Computed values

the reaction acac* → CH3C(O)CHC(CH2)O* + H* on Rh(100), acac: acetylacetonate by rev-vdW-DF2 => C-H distance in the transition state (breaking bond) 1.43 Å, magnitude of the transition state's imaginary frequency (rigid slab) 795 cm-1, net Bader charge on the adsorbate in the transition state -0.85 e, zero-point correction to the forward barrier -0.12 eV
surface step CCHCH2CHCCHCH2CO* + O* → CCHCH2CHCCHCHCO* + OH* on the (111) face of platinum by rev-vdW-DF2 => C-H distance in the transition state (breaking bond) 1.38 Å, H-O distance in the transition state (forming bond) 1.25 Å, magnitude of the transition state's imaginary frequency (rigid slab) 1370 cm-1, net Bader charge on the adsorbate in the transition state -0.78 e, zero-point correction to the forward barrier -0.17 eV
reaction Ir(CH2CHCHCH2)(Cp)* → Ir(cyclo[CCHCHCHCH])(CH2CHCHCH2)* + H* on Ir(211) precovered with 7.7 O per nm², in-plane cell area 1.82 nm² by rev-vdW-DF2 => C-H distance in the transition state (breaking bond) 1.49 Å, magnitude of the transition state's imaginary frequency (rigid slab) 1010 cm-1, net Bader charge on the adsorbate in the transition state 0.46 e, zero-point correction to the forward barrier -0.21 eV
reaction Ru(C6H6)(chd)* → Ru(cyclo[CCHCHCHCHCH])(chd)* + H* on Ru(10-15) precovered with 5.9 O per nm², 1.69 nm² cell, chd: 1,3-cyclohexadiene by rev-vdW-DF2 (remark: the layer rearranges into a higher form than its reference, and a lower one may exist; the search may have missed a lower arrangement of the layer) => C-H distance in the transition state (breaking bond) 1.68 Å, magnitude of the transition state's imaginary frequency (rigid slab) 703 cm-1, net Bader charge on the adsorbate in the transition state -0.19 e, zero-point correction to the forward barrier -0.14 eV